First-principles data

At the r2SCAN meta-GGA level, Zn2Ir4ZrMg (space group P4/mmm, tetragonal) shows an absorptive part of the interband relative permittivity at 3 eV of 15 and an absorptive part of the interband relative permittivity at 5 eV of 9.6.